compound & symmetry & system & theory & remark & result \\
\hline
AlP (aluminum phosphide) & F-43m, cubic & four-layer hexagonal inclusion on (111), for the pair of bounding faces & PBEsol on r2SCAN geometries & - & electron potential-energy step across the fault, towards the cation face 0.130 eV \\
Ir(111) (clean surface) & - & surface Ir atom (bonded to 9 Ir, and to Cl of the adsorbate; level with the adsorbate-free surface's top heavy atom; one of 4 alike) beside reacted SiCl4 (split into Cl3Si (on Ir) and Cl (on Ir)), adsorbate coverage of 0.98 per nm² & r2SCAN on r2SCAN+rVV10 geometries & other products may be lower & ground-state Bader charge of Ir 0.05 e; Ir Bader charge (core-hole state, incl. hole charge) -0.11 e; difference between the highest and lowest initial-state Ir 4f7/2 shifts of like atoms 0.10 eV \\